First-principles data

third transition state in the aqueous cleavage of the Ge-Ge bond of Ge(GeH3)(OH)2-GeH3 (a cluster model of germanium) by HF2⁻, 6 further explicit waters, etchant at 1 mol/L, associative path; at this point: H transfer; B3LYP-D4/C-PCM; Ge–Ge distance to the leaving group 4.912 Å; imaginary frequency (absolute value) 912 1/cm
baddeleyite (ZrO2), zirconium-site platinum, charge -3, spin 1/2, about C1 symmetry, nucleus: O with 2 Zr at 1.98 to 2.09 Å and 1 Pt at 2.02 Å, 2.02 Å from the atom with the most spin; HSE06 (remark: this charge is never the stable one); N_p↑ − N_p↓ in the atom's PAW sphere 0.008 electrons
free-standing Hf0.5Zr0.5O2 slab (parent phase: polar orthorhombic Pca21, orientation: (111), cation layers: 10), polarized along c, alternating planes of hafnium and zirconium, F⁻ attached to the positive face and fluorine substituted for oxygen on the negative face, 1 of each per 45 Å²; one-shot HSE06 on r²SCAN+rVV10 orbitals and geometries (remark: this method missed its lab check; the k-mesh can miss a band edge); ionization energy (IE) from the bulk VBM at the face with positive polarization charge 8.56 eV; IE from the bulk valence band edge (P⁻ face) 7.73 eV
SiO2 on Si(001) under 1.5% biaxial tension, Si atom (bonded to 2 O at 1.68 to 1.86 Å and 2 Si at 2.38 Å; 4.7 Å from the defect's centre; 2.2 Å into the Si from the interface) at a Si vacancy (charge +2; 2.1 Å into the Si from the interface) in a stack; HSE06 ΔSCF (remark: atoms' shifts narrowly missed their lab check; one small model of the interface; atoms move off their sites; the frozen core made Si's shifts 12% too large in test molecules); Si 2p CLS vs. the average BE inside defect-free Si 2.91 eV
a regular As-As bond near the interface of Al2O3 on As-terminated GaAs(001), 1.0 Å into the GaAs from interface 1, the upper As-terminated (001) face of GaAs against Al2O3, total charge +1, reaction: among the atoms of As-H-As, a step that breaks As-As and As-H and forms As-As and As-H; r²SCAN + transition-state theory with a kT/h prefactor (remark: one path at one site in one model; a more direct path may be much lower; not checked against measurements); lg(k_f/s⁻¹), ZPE-corrected, at 125 °C 5.1; lg(k_f/s⁻¹), ZPE-corrected, at 400 °C 8.5; log10 k_r (s⁻¹, ZPE-corrected, T = 125 °C) 1.4; log10 k_r (s⁻¹, ZPE-corrected, T = 400 °C) 6.3
hydrogen-free a-SiOC containing 9 at.% carbon (Si42C10O64 cell), reaction Si-C + HCl → Si-Cl + H-C of one molecule with one Si-C bond, one 1.97 Å bond chosen for a low-energy saddle point, first shell 2 O + 2 C around the attacked Si and 4 Si around the leaving C, whose remaining bonds make angles of 84°, 104° and 129° with that bond; rev-vdW-DF2 on r²SCAN+rVV10 geometries (remark: not checked against measurements; the glass is a bond-switching model); ΔE(free molecule + empty glass → pre-reaction complex) -0.28 eV
gaseous InHF2, name: difluorohydridoindium; G0W0@ωB97X-D3(BJ)//ωB97X-D3(BJ) (remark: not checked against measurements); ionisation energy of occupied level 2, counted from the highest, degenerate levels grouped 13.6 eV; ionisation energy of occupied level 3, counted from the highest, degenerate levels grouped 14.1 eV; ionisation energy of occupied level 4, counted from the highest, degenerate levels grouped 14.3 eV; ionisation energy of occupied level 5, counted from the highest, degenerate levels grouped 16.1 eV; ionisation energy of occupied level 6, counted from the highest, degenerate levels grouped 26.0 eV; ionisation energy of occupied level 7, counted from the highest, degenerate levels grouped 26.4 eV
glassy LaAlO3, reaction Al-O + H2S → Al-SH + H-O of one molecule with one Al-O bond, one typical bond, r(Al–O) = 1.72 Å, CN(attacked Al) = 4 O, CN(leaving O) = 1 Al + 2 La, θ at O = 127°, 127° relative to the bond; PBE0-D3(BJ) on r²SCAN+rVV10 geometries (remark: the same calculation in r2SCAN+rVV10 missed its lab check on reaction energies; a learned potential made the glass; other bonds change too; the search is unsure in glasses with a metal; the molecule falls apart with no barrier; the attacked bond doesn't fully break; includes a lasting rearrangement of the glass); E(product) − E(empty glass) − E(free molecule) 1.08 eV
a-InGaZnO (In:Ga:Zn = 10:1:1), In atom (neighbours O at 2.08, 2.12, 2.14, 2.17 and 2.26 Å; nearest metal Zn at 2.92 Å; 2.4 Å from the defect) at an O vacancy (charge +2; the missing O was bonded to 4 In; nearest metals In at 2.1 Å, In at 2.4 Å, In at 2.4 Å, In at 2.7 Å and In at 3.6 Å); r²SCAN ΔSCF (remark: not checked against measurements; a learned potential made the glass; without the cell's charged background, about 0.2 eV higher per unit of positive charge); E_B(In 3d) − ⟨E_B(In 3d, defect-free film)⟩ 0.20 eV
wurtzite AlN, aluminum-site titanium complexed with nitrogen-site oxygen, charge +1, spin 1/2, about Cs symmetry, nucleus: N with 3 Al at 1.88 to 1.89 Å and 1 Ti at 2.07 Å, 2.07 Å from the atom with the most spin; HSE06; N_p↑ − N_p↓ in the atom's PAW sphere 0.004 electrons
monoclinic Ga2O3, gallium-site silver, charge +1, spin 1/2, on the Ga site with 6 O at a mean 2.00 Å, about C1 symmetry, nucleus: O with 2 Ga at 1.87 to 2.00 Å and 1 Ag at 2.00 Å, 3.23 Å from the atom with the most spin; PBEsol on HSE06 geometries; isotropic hyperfine interaction with the oxygen-17 nucleus -13.6 MHz; A_dip(¹⁷O) (A∥ = A_iso + 2A_dip) -8.53 MHz; Voronoi spin population of the atom 0.050 electrons
SiH2CH3 adsorbate on the Si termination of CoSi2(111) with an existing PF3 adlayer (1.8 PF3 nm⁻²), slab area 1.12 × 10⁻¹⁴ cm² per cell; optB88-vdW//rev-vdW-DF2 (remark: the same calculation in rev-vdW-DF2 missed its lab check on clean surfaces); formation energy E_f with respect to gaseous CH4, SiH4 and H2 -0.51 eV; adsorption energy relative to that on the clean surface (positive = destabilized) 0.07 eV